First-principles data

gas-phase ion-pair formation e⁻ + GaMe2(NHtBu) → GaMe(NHtBu)⁺ + CH3⁻ + e⁻ / r²SCAN-D4//ωB97X-D3(BJ) (remark: not checked against measurements) / thermochemical threshold energy at 0 K 9.02 eV
gas-phase ion-pair formation e⁻ + CdMe → Cd⁺ + CH3⁻ + e⁻ / r²SCAN-D4//ωB97X-D3(BJ) (remark: not checked against measurements) / thermochemical threshold energy at 0 K 9.41 eV
the gas-phase dissociative electron attachment e⁻ + GaCl2(OSiH3) → GaCl2 + SiH3O⁻ / B2GP-PLYP-D3(BJ)//ωB97X-D3(BJ) (remark: not checked against measurements) / thermochemical threshold energy at 0 K 1.31 eV
gas-phase dissociative ionization e⁻ + IrCp(CO)2 → IrCp(CO)⁺ + CO + 2 e⁻ / B2GP-PLYP-D3(BJ)//ωB97X-D3(BJ) (remark: not checked against measurements) / thermochemical threshold energy at 0 K 10.13 eV